{"formula": "Cl-saturated Si(001)-(2×1) surface", "case": "reaction GeCl2(g) + Cl* → GeCl3* (insertion in a surface bond) at a surface Ge atom next to Si, simulation box cross-sectional area: 2.36 nm2", "xc": "r2SCAN+rVV10", "length of the new Ge-Ge bond in the product [Å]": 2.45, "post-reaction bond distance R(Ge-Cl) of the newly formed bond [angstrom]": 2.16}